Q: What does PBEsol give for BeTe (F-43m)?
A: The calculated direct gap Eg,dir is 3.588 eV.
Experimentally, BeTe (F-43m) has a smallest direct gap of 4.1 eV (zinc blende, 300 K, optical reflection).